GGA-PBEsol run on Cu(Co) Σ11 (113)/[1-10] symmetric tilt grain boundary, fcc Cu host with Co at the boundary, one solute atom per 0.85 nm² (remark: the same calculation in r2SCAN missed its lab check) finished: solute binding energy at the most stable site relative to a substitutional site in bulk Cu, negative if bound = 0.04 eV